First-principles data

gas-phase dissociative electron attachment e⁻ + OsCp2 → OsCp⁻ + Cp
functional: ωB97M-V//ωB97X-D3(BJ)
remark: not checked against measurements; a ground state's spin is unsure
thermodynamic threshold (T = 0 K): 6.07 eV

gas-phase dissociative ionization e⁻ + CrMe → Cr + CH3⁺ + 2 e⁻
functional: CCSD(T)//ωB97X-D3(BJ)
remark: not checked against measurements
thermodynamic threshold (T = 0 K): 11.79 eV

NH<sub>2</sub>⁻ + TeBr fragmentation channel in DEA to gaseous TeBr(NH<sub>2</sub>)
functional: ωB97M-V//ωB97X-D3(BJ)
remark: not checked against measurements
thermodynamic threshold (T = 0 K): 1.60 eV

gas-phase EI fragmentation pathway NbCl<sub>4</sub>(NCO) + e⁻ → NbCl<sub>3</sub>(NCO) + Cl⁺ + 2e⁻
functional: PBE0-D3(BJ)//ωB97X-D3(BJ)
remark: not checked against measurements
thermodynamic threshold (T = 0 K): 15.97 eV

gas-phase dissociative electron attachment e⁻ + AlCl(NEt2) → AlCl⁻ + NEt2
functional: PBE0-D3(BJ)//ωB97X-D3(BJ)
remark: not checked against measurements
thermodynamic threshold (T = 0 K): 1.61 eV

gas-phase dissociative electron attachment e⁻ + SnMe2Br2 → SnMeBr2 + CH3⁻
functional: PBE0-D3(BJ)//ωB97X-D3(BJ)
remark: not checked against measurements
thermodynamic threshold (T = 0 K): 2.82 eV

polar dissociation of an isolated Zr(SiCl<sub>3</sub>)Cl<sub>3</sub> molecule to ZrCl<sub>3</sub>⁺ and SiCl<sub>3</sub>⁻ by electron impact
functional: r2SCAN-D4//ωB97X-D3(BJ)
remark: not checked against measurements
thermodynamic threshold (T = 0 K): 7.39 eV

gas-phase ion-pair formation e⁻ + SnMe2(CF3) → SnMe(CF3)⁻ + CH3⁺ + e⁻
functional: B2GP-PLYP-D3(BJ)//ωB97X-D3(BJ)
remark: not checked against measurements
thermodynamic threshold (T = 0 K): 9.84 eV

gas-phase ion-pair formation e⁻ + ZnMe2(py) → ZnMe(py)⁺ + CH3⁻ + e⁻, py: pyridine
functional: r2SCAN-D4//ωB97X-D3(BJ)
remark: not checked against measurements
thermodynamic threshold (T = 0 K): 7.70 eV

gas-phase dissociative electron attachment e⁻ + SiMe2(NEtMe) → SiMe(NEtMe) + CH3⁻
functional: CCSD(T)//ωB97X-D3(BJ)
remark: not checked against measurements
thermodynamic threshold (T = 0 K): 1.93 eV

gas-phase negative ion formation via e⁻ + InCl<sub>3</sub>(PH<sub>3</sub>) → InCl<sub>2</sub>(PH<sub>3</sub>) + Cl⁻
functional: r2SCAN-D4//ωB97X-D3(BJ)
remark: not checked against measurements
thermodynamic threshold (T = 0 K): 0.27 eV

gas-phase EI fragmentation pathway TeO<sub>2</sub>Br + e⁻ → TeOBr + O⁺ + 2e⁻
functional: ωB97M-V//ωB97X-D3(BJ)
remark: not checked against measurements
thermodynamic threshold (T = 0 K): 16.07 eV

SnBrI⁺ + Br + 2e⁻ channel in electron ionization of gaseous SnBr<sub>2</sub>I
functional: CCSD(T)//ωB97X-D3(BJ)
remark: not checked against measurements
thermodynamic threshold (T = 0 K): 10.54 eV

dissociation of an isolated RuOF₃ molecule into RuF₃ and O⁻ upon capture of a free electron
functional: ωB97M-V//ωB97X-D3(BJ)
remark: not checked against measurements; unsure, as CCSD(T) disagrees
thermodynamic threshold (T = 0 K): 2.26 eV

the gas-phase dissociative ionization e⁻ + SiH3(OCH2CF3) → SiH3 + OCH2CF3⁺ (rearranged) + 2 e⁻
functional: ωB97M-V//ωB97X-D3(BJ)
remark: not checked against measurements
thermodynamic threshold (T = 0 K): 12.55 eV

electron-induced heterolytic cleavage of gas-phase PbS into the Pb cation and the S anion
functional: ωB97M-V//ωB97X-D3(BJ)
remark: not checked against measurements
thermodynamic threshold (T = 0 K): 8.52 eV

reaction CF<sub>3</sub>SF<sub>5</sub>(g) + e⁻ → SF<sub>5</sub>CF<sub>2</sub>⁻(g, weakly bound fragment complex) + F(g), parent molecule: trifluoromethylsulfur pentafluoride
functional: r2SCAN-D4//ωB97X-D3(BJ)
remark: not checked against measurements
thermodynamic threshold (T = 0 K): 2.30 eV

reaction VH<sub>3</sub>(g) + e⁻ → VH<sub>2</sub>⁻(g) + H(g)
functional: CCSD(T)//ωB97X-D3(BJ)
remark: not checked against measurements
thermodynamic threshold (T = 0 K): 1.59 eV

gas-phase dissociative ionization e⁻ + ZrCl2(NEtMe) → ZrCl2 + NEtMe⁺ (rearranged) + 2 e⁻
functional: r2SCAN-D4//ωB97X-D3(BJ)
remark: not checked against measurements
thermodynamic threshold (T = 0 K): 9.31 eV

gas-phase EI fragmentation pathway GeCl<sub>2</sub>(OH) + e⁻ → GeCl(OH) + Cl⁺ + 2e⁻
functional: CCSD(T)//ωB97X-D3(BJ)
remark: not checked against measurements
thermodynamic threshold (T = 0 K): 14.66 eV

gas-phase dissociative ionization e⁻ + ZrCp2 → ZrCp⁺ + Cp + 2 e⁻
functional: ωB97M-V//ωB97X-D3(BJ)
remark: not checked against measurements
thermodynamic threshold (T = 0 K): 10.27 eV

electron-impact ion-pair formation from gas-phase MoCl<sub>4</sub>Br giving MoCl<sub>4</sub>⁺ and Br⁻
functional: r2SCAN-D4//ωB97X-D3(BJ)
remark: not checked against measurements
thermodynamic threshold (T = 0 K): 6.79 eV

ZrCl<sub>2</sub>(NH<sub>2</sub>)⁺ + Cl + 2e⁻ channel in electron ionization of gaseous ZrCl<sub>3</sub>(NH<sub>2</sub>)
functional: CCSD(T)//ωB97X-D3(BJ)
remark: not checked against measurements
thermodynamic threshold (T = 0 K): 12.12 eV

the gas-phase dissociative ionization e⁻ + BCl2(NCO) → BCl2 + NCO⁺ + 2 e⁻
functional: B2GP-PLYP-D3(BJ)//ωB97X-D3(BJ)
remark: not checked against measurements
thermodynamic threshold (T = 0 K): 17.47 eV